Calculated properties

We ran r²SCAN ΔSCF on r²SCAN+rVV10 geometries on an N atom (in C2H9N2Si; bonded to 2 H and N; accepting an H bond from O, donating an H bond to O) of the adsorbed product of the step O-SiMe2(NMe2)* + N2H4 → O-SiMe2(NHNH2)* + HNMe2 (earlier: SiMe2(NMe2)2 binds at O-H and loses NMe2 as HNMe2) on α-cristobalite SiO2(101) with 4.9 single silanols per nm² (coverage 0.61 per nm²) (remark: not checked against measurements; the product may have lower forms) and found that its core-level N 1s binding-energy shift (relative to N bonded to 2 H and N in gaseous N2H4) is 0.02 eV, its initial-state part of the N 1s shift (relative to N bonded to 2 H and N in gaseous N2H4) is 1.34 eV and its final-state (screening) part of the N 1s shift (relative to N bonded to 2 H and N in gaseous N2H4) is -1.32 eV.

When an N atom (in C3H12HfN3; bonded to 2 C and Hf) of the adsorbed product of the step N-Hf(NH2)(NEtMe)2* + NH3 → N-Hf(NH2)2(NEtMe)* + HNEtMe (earlier: Hf(NEtMe)4 binds at N-H and loses NEtMe as HNEtMe, then NH3 replaces the grafted group's NEtMe with NH2, releasing HNEtMe) on β-Si3N4 (0001) facet functionalized with NH2 at 6.0/nm² and NH at 6.0/nm² (adsorbed at an areal density of 0.67/nm²) is calculated with HSE06 ΔSCF on r²SCAN+rVV10 geometries (remark: not checked against measurements; the product may have lower forms), the core-level N 1s binding-energy shift (relative to N bonded to 2 C and Hf in gaseous Hf(NEtMe)4) is -1.39 eV.